Computed values

According to DFT-PBEsol, a neutral Si-on-Fe antisite in ε-FeSi (space group P213) (32-atom cell, Fe-rich) has a defect formation energy of 2.9 eV.
At the DFT-r2SCAN level, neutral Si on the Cr site (SiCr) in a sheet of CrSiTe₃ (30-atom host supercell, chemical potentials taken from the elemental phases) shows a defect formation energy of 1.8 eV.
At the SCAN level, neutral Si on the Pt site (SiPt) in orthorhombic PtSi (32-atom host supercell, Si-rich regime) (remark: doubtful: it includes the strain energy of another functional's geometry) shows a defect formation energy of 1.8 eV.
At the PBE+D3 level, a neutral Si-on-Ge antisite in Sn2GeSi (space group P-4m2) (under +0.5% of biaxial strain in the (001) plane, 32-atom cell, from the pure elements) (remark: doubtful: it includes the strain energy of another functional's geometry) shows a defect formation energy of 0.2 eV.
At the AM05 level, neutral Li in an interstitial position (Liᵢ) in beta-Si₃N₄ (42-atom host supercell, N-rich regime) (remark: doubtful: it includes the strain energy of another functional's geometry) shows a defect formation energy of 2.2 eV.
According to vdW-DF-C09, neutral O in an interstitial position (Oᵢ) in Ti₂AlN (space group P6₃/mmc) (32-atom host supercell, chemical potentials taken from the elemental phases) (remark: doubtful: it includes the strain energy of another functional's geometry) has a defect formation energy of -3.9 eV.
At the r²SCAN+D4 level, a neutral Sb self-interstitial (Sbᵢ) in BiSb₃S₃Te₃ (space group P1) (30-atom host supercell, chemical potentials taken from the elemental phases) (remark: doubtful: it includes the strain energy of another functional's geometry) shows a defect formation energy of 2.5 eV.
According to SCAN, neutral Bi on the Te site (BiTe) (next to 2 Bi and 1 Sb) in a sheet of BiSbTe₃ (20-atom host supercell, chemical potentials taken from the elemental phases) (remark: doubtful: it includes the strain energy of another functional's geometry) has a defect formation energy of 1.1 eV.
According to DFT-PBEsol, a neutral vacancy on the N sublattice (VN) (next to 1 Hf, 3 Ti and 2 Zr) in HfZrTi₂N₄ (space group I4̄m2) (32-atom host supercell, chemical potentials taken from the elemental phases) (remark: doubtful: it includes the strain energy of another functional's geometry) has a defect formation energy of 3.6 eV.
According to optB88-vdW, a neutral Se vacancy (next to 3 Sb and 3 Sc) in ScSb3Se4Te2 (space group Cm) (30-atom cell, from the pure elements) (remark: doubtful: it includes the strain energy of another functional's geometry) has a defect formation energy of 2.3 eV.
According to RPBE, a neutral Cu vacancy (site 4 of 4) in InCu7O4 (space group C2/m) (24-atom cell, from the pure elements) (remark: doubtful: it includes the strain energy of another functional's geometry) has a defect formation energy of -0.4 eV.
At the DFT-r2SCAN level, a neutral Ru vacancy in RuNbO4 (space group Cmmm) (24-atom cell, from the pure elements) shows a defect formation energy of 1.6 eV.
At the DFT-PBEsol level, a neutral vacancy on the Al sublattice (VAl) (site 5 of 5) in WMoAl₁₀ (space group P312) (36-atom host supercell, chemical potentials taken from the elemental phases) shows a defect formation energy of 2.2 eV.
According to DFT-PBEsol, neutral Ag on the Cu site (AgCu) in AgCu₃O₂ (space group R3̄m) (24-atom host supercell, chemical potentials taken from the elemental phases) has a defect formation energy of 0.6 eV.
According to r²SCAN+rVV10, neutral Ar in an interstitial position (Arᵢ) in La₃AgSiS₇ (space group P6₃) (24-atom host supercell, chemical potentials taken from the elemental phases) (remark: doubtful: it includes the strain energy of another functional's geometry) has a defect formation energy of 2.8 eV.
At the SevenNet-0 (machine-learned potential) level, a neutral vacancy on the F sublattice (VF) (2-fold site) in Y₃SiF₅ (space group P6̄2m) (27-atom host supercell, chemical potentials taken from the elemental phases) shows a defect formation energy of 5.3 eV.
At the DFT-PBE level, a neutral O self-interstitial (Oᵢ) in HfTiZr₂O₈ (space group I4̄2m) (24-atom host supercell, chemical potentials taken from the elemental phases) (remark: doubtful: it includes the strain energy of another functional's geometry) shows a defect formation energy of 2.2 eV.
According to LAK, neutral Hf on the Si site (HfSi) (site 2 of 2) in HfZrSi₂O₈ (space group I4̄m2) (36-atom host supercell, chemical potentials taken from the elemental phases) (remark: doubtful: it includes the strain energy of another functional's geometry) has a defect formation energy of 0.6 eV.
According to WC, a neutral Ba self-interstitial (Baᵢ) in NaLiBa₆N₂ (space group P6̄m2) (30-atom host supercell, chemical potentials taken from the elemental phases) (remark: doubtful: it includes the strain energy of another functional's geometry) has a defect formation energy of 1.1 eV.
At the DFT-r2SCAN level, neutral N in an interstitial position (Nᵢ) in CuGeAs (space group F4̄3m) (24-atom host supercell, chemical potentials taken from the elemental phases) (remark: doubtful: it includes the strain energy of another functional's geometry) shows a defect formation energy of 2.2 eV.
According to PET-MAD-S 1.6 (machine-learned potential), a neutral Ge self-interstitial (Geᵢ) in SnSi₄Ge₅ (space group Cm) (30-atom host supercell, chemical potentials taken from the elemental phases) has a defect formation energy of 4.1 eV.
At the DFT (LDA) level, neutral Zn on the Mg site (ZnMg) in MgZnO₂ (space group Pmn2₁) (32-atom host supercell, chemical potentials taken from the elemental phases) (remark: doubtful: it includes the strain energy of another functional's geometry) shows a defect formation energy of 2.5 eV.
According to DFT-PBE, a neutral vacancy on the As sublattice (VAs) (site 3 of 5) in Al₄BAs₅ (space group Cm) (30-atom host supercell, chemical potentials taken from the elemental phases) (remark: doubtful) has a defect formation energy of 3.4 eV.
At the PET-OMat-S (machine-learned potential) level, a neutral Cu interstitial in LaCuOSe (space group P4/nmm) (32-atom cell, from the pure elements) shows a defect formation energy of 1.9 eV.
At the DFT-PBEsol level, neutral O in an interstitial position (Oᵢ) in WCrSi₄ (space group C2/m) (36-atom host supercell, chemical potentials taken from the elemental phases) shows a defect formation energy of 1.3 eV.
According to DFT-PBE, a neutral Ge interstitial in HfGeSi4N8 (space group I-4) (28-atom cell, from the pure elements) (remark: doubtful: it includes the strain energy of another functional's geometry) has a defect formation energy of 5.8 eV.
At the DFT-PBE level, a neutral vacancy on the O sublattice (VO) (site 3 of 4) in Sn₂GeSiO₈ (space group Cmm2) (24-atom host supercell, chemical potentials taken from the elemental phases) shows a defect formation energy of 3.8 eV.
According to optB86b-vdW, neutral F in an interstitial position (Fᵢ) in Ge (space group R3̄m) (in-plane strain: +2% biaxial, plane: (111), cell size: 32 atoms, μi = μi(pure element)) (remark: doubtful: it includes the strain energy of another functional's geometry) has a defect formation energy of -2.2 eV.
At the DFT-PBE level, a neutral vacancy on the N sublattice (VN) (next to 3 Al and 3 Sc) in Sc₂InAl₂N₅ (space group R3̄m) (40-atom host supercell, chemical potentials taken from the elemental phases) (remark: doubtful: it includes the strain energy of another functional's geometry) shows a defect formation energy of 4.1 eV.
At the DFT-r2SCAN level, neutral Nb on the Ta site (NbTa) in TaNbN (space group P31m) (27-atom host supercell, chemical potentials taken from the elemental phases) (remark: doubtful: it includes the strain energy of another functional's geometry) shows a defect formation energy of -0.1 eV.
At the DFT (LDA) level, a neutral vacancy on the P sublattice (VP) (site 1 of 2) in Al₄P₃As (space group Amm2) (32-atom host supercell, chemical potentials taken from the elemental phases) (remark: doubtful: it includes the strain energy of another functional's geometry) shows a defect formation energy of 4.3 eV.
At the DFT-r2SCAN level, a neutral vacancy on the Te sublattice (VTe) (next to 4 Zn) in CdZn₅S₃Te₃ (space group P3m1) (36-atom host supercell, chemical potentials taken from the elemental phases) (remark: doubtful: it includes the strain energy of another functional's geometry) shows a defect formation energy of 2.4 eV.